DFT results

r²SCAN predicts that ZnSnAsP (I2₁2₁2₁) has a band gap at 300 K in r2SCAN of 0.64 eV. r²SCAN gives Zn₈TeSe₇ (F4̄3m) a band gap at 300 K in r2SCAN of 1.45 eV.